Computed values

| formula | symmetry | case | functional | remark | result |
|---|---|---|---|---|---|
| MnSr3N3 | P6_3/m, #176 | (10-12) slab | r2SCAN | - | surface energy 0.78 J/m² |
| IrTh3Te2 | C2/m, #12 | - | r²SCAN+rVV10 | - | cell volume per atom 30.6 Å^3/atom |
| AlLa5Si2O13 | Pm, #6 | - | r2SCAN | - | formation energy -3.60 eV/atom |
| Mg2InSbN4 | Pmn21 | Ni on Mg's site | the study of a defect in HSE06 (with r²SCAN's lattice and size correction) | - | HSE06 donor charge transition level below the conduction band minimum 1.32 eV; depth of the deepest CTL from the closest band edge (HSE06 hybrid functional) 0.95 eV |
| Mo8AlCa7O32 | P1, #1 | - | r²SCANh | - | formation energy -2.65 eV/atom |
| MgGa2GeN4 | Pmn21 | - | HSE06 with spin-orbit coupling where it matters, over all directions | - | CBM effective mass 0.24 mₑ |
| Zn4CdO5 | I-4m2, #119 | - | DD-RSH-CAM | - | calculated DD-RSH-CAM band gap 2.97 eV |
| Tm2SrO4 | Pnma, #62 | - | derived from a search for surface states (r²SCAN) | 4f levels left out | bulk bandgap retention at the surface with a semilocal functional 79 % |